CaLa$_{2}$YTe$_{4}$ in #10 by r2SCAN+rVV10 → Fermi-level DOS projected onto Ca 3d orbitals (per eV per Ca atom) 0.25, Fermi-level DOS projected onto La 5d orbitals (per eV per La atom) 1.08, Fermi-level DOS projected onto La 4f orbitals (per eV per La atom) 0.20, Fermi-level DOS projected onto Y 4d orbitals (per eV per Y atom) 0.82, Fermi-level DOS projected onto Te 5s orbitals (per eV per Te atom) 0.004, Fermi-level DOS projected onto Te 5p orbitals (per eV per Te atom) 0.071
YRu$_{2}$BC in #63 by r²SCAN → electric field gradient V$_{zz}$ at B 0.56 ×10²¹ V/m², B-site field-gradient asymmetry parameter 0.97, modulus of the boron nuclear quadrupole coupling e²Qq/h 0.546 MHz, highest ν$_{NQR}$(B) 0.313 MHz, electric field gradient V$_{zz}$ at C -1.89 ×10²¹ V/m², C-site field-gradient asymmetry parameter 0.47
Ba$_{2}$Pt$_{4}$ZnSn$_{3}$ in #115 by r²SCAN → L* (CIELAB colour) 80, CIELAB a* -2, b* 13, C*$_{ab}$ 13
Mg2CoRhAs2 in Ibam by r²SCAN → net magnetic moment μ 0.00 μB per atom
C$_{26}$H$_{28}$N$_{4}$O$_{10}$ in #2 by r2SCAN+rVV10 → effective electron mass in the a direction 1.4 m0
TiPdZn$_{6}$ in #38 by r²SCAN → density of states at the Fermi level 0.33 per eV per atom
CaHf$_{2}$Pd$_{3}$ in #123 by r²SCAN → K$_{0}$ 102 GPa
Mn2Cr(PO4)3 in C2/c by r2SCAN+U → avg. Bader vol. (Mn) 7.8 Å3, avg. Bader vol. (Cr) 8.8 Å3, avg. Bader vol. (P) 2.8 Å3, avg. Bader vol. (O) 14.6 Å3